{"compound": "BaHo2PdO5", "space_group": "P4/mbm", "system": "(101) surface, 4.3 Å film", "method": "PBEsol", "average nearest-neighbour interatomic distance [Å]": 2.119, "distance between the top and bottom atomic planes of the slab [Å]": 3.143, "minimum distance between any two atoms [Å]": 1.957}
{"compound": "Ti₃TaW₄(100)", "space_group": "Cmm2", "system": "4.7 Å slab", "method": "r²SCAN", "average nearest-neighbour interatomic distance [Å]": 2.577, "distance between the top and bottom atomic planes of the slab [Å]": 3.187, "minimum distance between any two atoms [Å]": 2.479}
{"compound": "HfZrRuCo", "space_group": "F-43m", "system": "(110) surface, 4.5 Å film", "method": "r²SCAN", "average nearest-neighbour interatomic distance [Å]": 2.585, "distance between the top and bottom atomic planes of the slab [Å]": 2.372, "minimum distance between any two atoms [Å]": 2.583}
{"compound": "anticotunnite Cs₂S(001)", "system": "15.4 Å slab", "method": "HSE06", "average nearest-neighbour interatomic distance [Å]": 3.399, "distance between the top and bottom atomic planes of the slab [Å]": 14.17, "minimum distance between any two atoms [Å]": 3.341}